DFT results

1. trigonal AlCNSi (112̄0) surface (space group P3m1): r2SCAN+rVV10 ionisation energy 5.40 eV
2. orthorhombic CdPrRbS₃ (010) surface (space group Cmcm): r2SCAN+rVV10 (remark: 4f levels left out) ionisation energy 3.79 eV
3. monoclinic O₃P₂ (010) surface (space group P2₁/c): r2SCAN+rVV10 ionisation energy 5.63 eV
4. triclinic BaGe₃O₉Sr₂ (010) surface (space group P1̄): r²SCAN ionisation energy 6.01 eV
5. CdAlSiAs3 (space group P21), (100) surface: r²SCAN ionisation energy 5.53 eV
6. BeS (space group P42/mnm), (100) surface: r2SCAN+rVV10 ionisation energy 6.74 eV
7. orthorhombic Nb₂O₆Pb (100) surface (space group Amm2): r2SCAN+rVV10 ionisation energy 6.00 eV
8. tetragonal Bi₂CaNa₄ (102) surface (space group I4̄2d): r2SCAN+rVV10 ionisation energy 3.42 eV
9. rhombohedral Mg₂Re₂Te₅ (011̄2) surface (space group R3̄): r²SCAN ionisation energy 4.57 eV
10. CuSiP (space group R3m), (11-20) surface: r²SCAN ionisation energy 5.55 eV
11. monoclinic RhTe₃ (102̄) surface (space group P2₁/c): r2SCAN+rVV10 ionisation energy 4.90 eV
12. orthorhombic NiPtS₂ (111) surface (space group Pmna), no spin: r²SCAN ionisation energy 5.42 eV
13. hexagonal perovskite BaNiO₃ (101̄0) surface, no spin: r2SCAN+U+rVV10 ionisation energy 4.22 eV
14. monoclinic SeTe₂ (100) surface (space group C2): r²SCAN ionisation energy 4.97 eV
15. K3VO4 (space group P213), (110) surface: r2SCAN+rVV10 ionisation energy 5.39 eV
16. orthorhombic BeF₄Mg (112) surface (space group Cmcm): r2SCAN+rVV10 ionisation energy 9.46 eV